Simulation summary

1. Co3Ti2Y in P4/mmm, #123, hafnium replacing titanium, substitution level 1/8: r2SCAN density of states within about 0.4 eV of the Fermi level 0.440 states/eV per atom, spin polarisation near the Fermi level 47.41 %, net spin moment of the cell 8.868 μB, largest spin moment on one atom 1.354 μB